- rhombohedral Cu3Pt2 (R-3m), biaxially strained by +1.2% in the (0001) plane: r2SCAN volume 13.4 A^3/atom
- monoclinic In5O9Y (Cm): PBEsol volume 12.5 A^3/atom